DFT (PBEsol) gives CoCr6Mn2 (space group Immm) (remark: doubtful: the cell and its end members may not have kept one structure) an energy of mixing from Mn8Co and Cr8Co in the I4/mmm structure of 26.95 meV/atom.
AM05 predicts that a phosphorus substitutional on arsenic in AsCoSc2 (space group Amm2) (1 in 6) has a density of states within about 0.4 eV of the Fermi level of 0.766 states/eV per atom.
SG4 gives the (001) surface of ScRhAs (space group Pnma) (15.0 Å film) (remark: doubtful: it includes the strain energy of another functional's geometry) a surface energy of 1.9 J/m2.
r2SCAN meta-GGA gives neutral antisite hafnium on the copper sublattice in AuCu2Hf3Zn3 (space group P31m) (27-atom cell) a mean outward shift of the defect site's first shell of neighbours of 0.105 Å and a largest shift of a host atom of 0.183 Å.
r2SCAN meta-GGA gives a sulfur substitutional on oxygen in CaIrO6Sr3 (space group R-3c) (1 in 24) a lattice constant a of 9.830 Å, a lattice constant c of 11.56 Å, a mean distance from the doped site to its nearest neighbour of 2.315 Å and a change in volume per atom of 2.853 %.
MS-PBEl predicts that a zirconium substitutional on tungsten (site 2 of 3) in CrMoN5W3 (space group P3m1) (1 in 12) (remark: doubtful: it includes the strain energy of another functional's geometry) has a substitution energy of -3.8 eV.
HSE06 hybrid DFT predicts that the (010) surface of Ga4P3Sb (space group Cm) (5.9 Å film) has a surface energy of 0.7 J/m2.
OFR2 gives a gallium substitutional on tin (9-fold site) in Ca3Ni2Sn4 (space group C2/m) (1 in 16) a density of states within about 0.4 eV of the Fermi level of 0.517 states/eV per atom.
MS-PBEl gives SnTe3(110) surface (space group P4/mmm) (9.4 Å film) a work function of 4.3 eV.
DFT (PBEsol) gives SeTi3 (space group Pm-3n) a bulk modulus of 125 GPa.
HSE06 hybrid DFT gives the (100) surface of In2Ga3As2Sb3 (space group Imm2) (6.5 Å film) an electron affinity of 4.5 eV.
r2SCAN+SOC predicts that the neutral fluorine self-interstitial in F6HgLiRb (space group P312) (27-atom cell) has a density of states within about 0.4 eV of the Fermi level of 0.403 states/eV per atom.
HISS predicts that MgO8Ti4(001) surface (space group F-43m) (4.2 Å film) (remark: doubtful) has a theoretical smallest direct gap of 0.557 eV.
DFT (PBEsol) predicts that Cl substituting for O (next to 5 Li and 1 Ru) in Li3RuO4 (space group P2/c) (1 in 16) has a net spin moment of the cell of 1 μB and a largest spin moment on one atom of 1.431 μB.
r2SCAN meta-GGA gives SiSn2Ti3Zr3 (space group P-62m) a lattice constant a of 7.280 Å and a lattice constant c of 3.887 Å.
HSE06 hybrid DFT predicts that CMo3P (space group Cmcm) has a theoretical band gap of 0.0 eV.
MACE-MPA-0 (machine-learned potential) predicts that MgCd3HgO5 (space group Cm) has a shear modulus (Hill average) of 37.02 GPa, a Young's modulus (Hill average) of 100.4 GPa, a highest zone-centre vibration of the computed cell of 396.0 cm⁻¹, a Poisson's ratio (Hill average) of 0.356, a longitudinal speed of sound in a polycrystal of 4.527 km/s and a transverse speed of sound in a polycrystal of 2.143 km/s.
SevenNet-l3i5 (machine-learned potential) gives C3Hf4Lu2N3 (space group P2/m) a shear modulus (Hill average) of 140.3 GPa, a Young's modulus (Hill average) of 345.1 GPa, a highest zone-centre vibration of the computed cell of 653.2 cm⁻¹, a Poisson's ratio (Hill average) of 0.229, a longitudinal speed of sound in a polycrystal of 5.678 km/s and a transverse speed of sound in a polycrystal of 3.365 km/s.
DFT (PBEsol) predicts that Mo4Nb3W4(110) surface (space group C2/m) (8.9 Å film) has a surface energy of 3.3 J/m2.
mBJ predicts that Li5AgO4 (space group C2/m) has a median energy of the optical transitions of 4.594 eV.
r2SCAN meta-GGA gives moissanite-6H (CSi) a lattice constant a of 3.079 Å and a lattice constant c of 15.11 Å. Experiment gives it a = 3.08, c = 15.12 Å (6H, 298 K).
DD-r2SCANH predicts that a bismuth substitutional on tellurium in Li8N2Te (space group I41md) (1 in 4) has a theoretical widest gap near the Fermi level of 3.123 eV, a theoretical gap between filled and empty levels of 0.000 eV and a largest spin moment on one atom of 0.170 μB.
r2SCAN meta-GGA predicts that Ni4Pd4Pt(110) surface (space group I4/mmm) (11.3 Å film) has a net magnetic moment of 0.6 μB/atom.
r2SCAN meta-GGA predicts that B6ScV2 (space group P6/mmm) has a lattice constant a of 5.239 Å and a lattice constant c of 3.181 Å.